First-principles data

| Crystal | Space group | Theory | Formation enthalpy [eV/atom] |
|---|---|---|---|
| Al5 As4 Sb1 | R3m, No. 160 | GGA-PBEsol | -0.34 |
| MgHfO3 | R32 | MACE-MPA-0+D3(BJ) (machine-learned potential) | -3.40 |